Calculated properties

Within r²SCAN, Ti$_4$GeO$_{10}$ in I4$_1$/a is found to have a net magnetization of 0.00 μB/atom.

Within r²SCAN+rVV10, Ru$_3$BiSb$_5$ in Pc is found to have a net magnetization of 0.00 μB/atom.

SrCuSi in P63/mmc was studied in r²SCAN, where its net magnetization equals 0.00 μB/atom.

Ca2Zr3O8 in P-1 was studied in HSE, where its net magnetization equals 0.00 μB/atom.

Al$_3$Mo$_8$N$_{16}$ in P2/m was studied in r²SCAN, where its net magnetization equals 0.00 μB/atom.

Sr$_2$LaVO$_3$N$_2$ in P2$_1$/c was studied in r²SCAN, where its net magnetization equals 0.00 μB/atom.

calcium thorium phosphate in Pnma was studied in HSE, where its net magnetization equals 0.00 μB/atom.

Ba$_5$Zr$_4$O$_{12}$ in I4/mmm was studied in r²SCAN, where its net magnetization equals 0.00 μB/atom.

Within r²SCAN, MgSe2 in Pnnm is found to have a net magnetization of 0.00 μB/atom.

LuCuMg$_2$W$_4$O$_{16}$ in P2/c was studied in HSE, where its net magnetization equals 0.00 μB/atom.

samarium borate in Pnma was studied in r²SCAN (remark: 4f moments left out), where its net magnetization equals 0.00 μB/atom.

Ca$_2$TeSe in Pmmn was studied in r²SCAN+rVV10, where its net magnetization equals 0.00 μB/atom.